Simulation summary

r2SCAN+rVV10 gives a (100) slab of ottemannite Sn2S3 (space group Pnma) (terminated by Sn (out of SnS), with S (out of SnS), S, Sn (out of SnS), S (out of SnS) and SnS beneath) a Δz of surface Sn (positive away from the slab center) of -0.01 angstrom. r²SCAN gives a (001) slab of YbOs2Si2 (space group I4/mmm) (terminated by half a layer of Yb, with Si beneath) a Δz of surface Yb (positive away from the slab center) of -0.33 angstrom. r²SCAN predicts that the (010) surface of AgSiTeO6 (space group C2/c) (ending in Si over 2 O and 2 O) has a Δz of surface Si (positive away from the slab center) of -0.39 angstrom. r²SCAN predicts that a (001) slab of YPd5Ga2 (space group I4/mmm) (Ga-terminated, with 2 Pd beneath) has a Δz of surface Ga (positive away from the slab center) of -0.28 angstrom. r²SCAN predicts that the (010) surface of Ca3In2P4 (space group Pnnm) (ending in Ca over P) has a Δz of surface Ca (positive away from the slab center) of -0.25 angstrom. r²SCAN gives the (001) surface of LaMnIrSi2 (space group I-4m2) (ending in half a plane of La over Si) a Δz of surface La (positive away from the slab center) of -0.25 angstrom. r²SCAN predicts that a (010) slab of La8Nb7O22 (space group Ccc2) (terminated by half a layer of NbO2, with La2O2 beneath) has a Δz of surface O (positive away from the slab center) of -0.01 angstrom and a Δz of surface Nb (positive away from the slab center) of -0.11 angstrom. r²SCAN gives a (110) slab of EuHg (space group Pm-3m) (EuHg-terminated, with EuHg beneath) a Δz of surface Eu (positive away from the slab center) of 0.00 angstrom and a Δz of surface Hg (positive away from the slab center) of -0.14 angstrom. r2SCAN+rVV10 predicts that the (0001) surface of Tl2Pb(SeO4)2 (space group R-3m) (ending in Tl over 3 O) has a Δz of surface Tl (positive away from the slab center) of -0.11 angstrom. r²SCAN predicts that a (100) slab of RhSnS (space group P2_1/c) (S-terminated, with Rh beneath) has a Δz of surface S (positive away from the slab center) of -0.07 angstrom. r2SCAN+U predicts that a (011) slab of SrMn(SeO3)2 (space group P2_1/c) (O-terminated, with Mn beneath) has a Δz of surface O (positive away from the slab center) of -0.05 angstrom. r2SCAN+rVV10 predicts that a (001) slab of C20H28N4NiO14 (space group P-1) (H-terminated, with H (out of CHO), HN (out of H2N), H (out of H2N), C, CO (out of CHO), H, H and C beneath) has a Δz of surface H (positive away from the slab center) of -0.11 angstrom. r²SCAN gives a (001) slab of Y2Sc3Rh2 (space group C2/m) (terminated by half a layer of Sc, with Y beneath) a Δz of surface Sc (positive away from the slab center) of -0.22 angstrom. r²SCAN gives a (0001) slab of Ba3SrNb2O9 (space group P6_3/m) (terminated by half a layer of Sr, with 3 O beneath) a Δz of surface Sr (positive away from the slab center) of -0.25 angstrom. r²SCAN gives the (100) surface of Sr2BN2Cl (space group Pnma) (ending in Cl over Sr) a Δz of surface Cl (positive away from the slab center) of 0.29 angstrom. r²SCAN predicts that a (010) slab of Li3TaO4 (space group Pmn2_1) (terminated by 2 Li, with 2 O beneath) has a Δz of surface Li (positive away from the slab center) of -0.15 angstrom.